DFT results

Task: estimate the rev-vdW-DF2 result for SiH2OH on the Si-terminated (110) surface of Mo3Si (remark: this method missed its lab check).
Answer: formation energy (against H2O(g), SiH4(g) and H2(g)) -1.92 eV

Task: estimate the DD-PBE0 result for a hole-induced peroxide defect (self-trapped holes, net charge +2) in amorphous In-Ga-Zn oxide of atomic ratio In:Ga:Zn = 1:1:2 (on atoms within a few Å of an O site at the top of the valence band, originally bonded to Zn at 1.95 Å, Zn at 2.02 Å, In at 2.12 Å, In at 2.35 Å, Fermi level at the conduction band minimum, against the perfect film) (remark: a learned potential made the glass; not checked against measurements, and a related check on crystals missed; one site in one model).
Answer: formation energy (charge +2) 4.81 eV

Q: What does r2SCAN+rVV10//rev-vdW-DF2 give for CH3C(C)CH(ads) on N-precovered Ru(0001) with an N areal density of 3.9 × 10^14 cm⁻² (1.02 nm² cell) (remark: the same calculation in rev-vdW-DF2 missed its lab check on clean surfaces; the layer rearranges into a higher form than its reference, and a lower one may exist; the search may have missed a lower arrangement of the layer)?
A: The formation energy (against CH4(g) and H2(g)) is 3.96 eV and the change in adsorption energy from the clean surface (positive if weaker) is 0.75 eV.

Task: estimate the HSE06 (relaxed in HSE06) result for an O2_i molecule in a-In-Ga-Zn-O at an In:Ga:Zn atomic ratio of 1:1:4 (at a site beside a void where it rests at charge 0 as a triplet O2 molecule, with O bonded to no metal, and O bonded to no metal, Fermi level at the conduction band minimum, against O2 gas) (remark: a learned potential made the glass; not checked against measurements, and a related check on crystals missed; without dispersion; one site in one model).
Answer: formation energy (charge 0) 0.49 eV, formation energy (charge -1) -0.33 eV and formation energy (charge -2) -0.63 eV

Q: What does r2SCAN give for C_i near the SiO2/4H-SiC interface, polar (0001) and (000-1) faces (4.5 Å into the amorphous SiO2 from interface 2, the C face, (000-1), of 4H-SiC against SiO2, bonded to 1 O + 1 Si at charge +2, bonded to 1 O + 2 Si at charge -2, Fermi level at the VBM of 4H-SiC, against graphite) (remark: one site in one model; not converged with the cell's size; not checked against measurements)?
A: The formation energy (charge -1) is 6.78 eV.

Q: What does rev-vdW-DF2 give for the C adatom on Al/Sc-terminated Al3Sc(111) at an initial N coverage of 14.6 nm⁻² (1.16 nm² cell) (remark: this method missed its lab check on clean surfaces; the surface itself rearranges; the layer rearranges into a higher form than its reference, and a lower one may exist; the layer has a lower arrangement that the search missed; may include a further rebuilding of the surface)?
A: The formation energy (against CH4(g) and H2(g)) is 0.68 eV.

Task: estimate the RPBE//rev-vdW-DF2 result for CH3C(O)CC(CH3)O on the Al-terminated (100) surface of RuAl (remark: the same calculation in rev-vdW-DF2 missed its lab check).
Answer: formation energy (against CH4(g), H2O(g) and H2(g)) 4.67 eV

Q: What does rev-vdW-DF2 give for SiHI adsorbed on Si-terminated C49-TiSi2(021) (axes a < c < b) (remark: this method missed its lab check)?
A: The formation energy (against SiH4(g), HI(g) and H2(g)) is -1.55 eV.

Q: What does rev-vdW-DF2 give for Ni(CO)3 adsorbed on Al/Ni-terminated NiAl(110) precovered with 5.3 Al(CH3) per nm² (0.94 nm² cell) (remark: this method missed its lab check on clean surfaces)?
A: The formation energy (against Ni(s), CH4(g), H2O(g) and H2(g)) is 4.73 eV and the change in adsorption energy from the clean surface (positive if weaker) is 0.20 eV.

Task: estimate the r2SCAN+rVV10//rev-vdW-DF2 result for the CH2CCCHCH2CHC adsorbate on Ir(111) (remark: the same calculation in rev-vdW-DF2 missed its lab check).
Answer: formation energy (against CH4(g) and H2(g)) 6.60 eV

Q: What does r2SCAN+rVV10//rev-vdW-DF2 give for SiH2 on Ni-terminated delta-Ni2Si(100) (axes b < a < c) (remark: the same calculation in rev-vdW-DF2 missed its lab check)?
A: The formation energy (against SiH4(g) and H2(g)) is -1.43 eV.

Task: estimate the HSE06 result for an interstitial O2 molecule in amorphous In-Ga-Zn oxide (In:Ga:Zn = 1:3:2) (at a site beside a void where it rests at charge 0 as a triplet O2 molecule, with O bonded to no metal, and O bonded to no metal, Fermi level at the conduction band minimum, against O2 gas) (remark: a learned potential made the glass; not checked against measurements, and a related check on crystals missed; without dispersion; one site in one model).
Answer: formation energy (charge 0) 1.14 eV, formation energy (charge -1) 0.50 eV and formation energy (charge -2) 0.15 eV

Q: What does DD-PBE0 give for interstitial H in amorphous In-Ga-Zn oxide (In:Ga:Zn = 1:2:1) (mean over sites, Fermi level at the conduction band minimum, against ½H2) (remark: a learned potential made the glass; not checked against measurements)?
A: The formation energy (charge +1) is -0.04 eV and the formation energy (charge -1, counting only the hydride at -1) is 0.38 eV.

Q: What does optB88-vdW//rev-vdW-DF2 give for NiCp adsorbed on Si-terminated NiSi2(111) (remark: the same calculation in rev-vdW-DF2 missed its lab check)?
A: The formation energy (against Ni(s), CH4(g) and H2(g)) is 4.64 eV.

Task: estimate the rev-vdW-DF2 result for CHC adsorbed on Rh(211) precovered with 5.6 O per nm² (1.07 nm² cell) (remark: this method missed its lab check on clean surfaces; the search may have missed a lower arrangement of the layer).
Answer: formation energy (against CH4(g) and H2(g)) 2.10 eV and change in adsorption energy from the clean surface (positive if weaker) 0.61 eV

Task: estimate the HSE06 result for H interstitial near the amorphous Al2O3/amorphous InGa3Zn2O8 interface (0.6 Å into the amorphous Al2O3 from interface 1, bonded to 1 O at charge +1, bonded to 2 O at charge -1, Fermi level at the VBM of amorphous InGa3Zn2O8, against H2 molecules) (remark: one site in one model; not checked against measurements).
Answer: formation energy (charge +1) -3.31 eV